Calculated properties

With AMSET without the carriers' screening of phonons (r²SCAN's bands fitted to HSE06's, with spin-orbit coupling), we obtain for Li2PbGeS4 (I-42m) (temperature: 600, bands: hse06, carriers: holes, doping: 19) a hole mobility at 600 K (AMSET) of 5 cm²/(V s), a second-best-axis μp at 600 K computed with AMSET of 6 cm²/(V s), a POP share of the total hole scattering rate at 600 K (pure crystal) of 99 %, a polar optical phonon scattering rate of holes in the pure crystal at 600 K of 544.5 per ps, a hole mobility at p = 10¹⁹ cm⁻³ and 600 K (AMSET) of 5 cm²/(V s) and an AMSET-predicted p-type electrical conductivity at a carrier density of 10¹⁹ cm⁻³ and T = 600 K of 8 S/cm.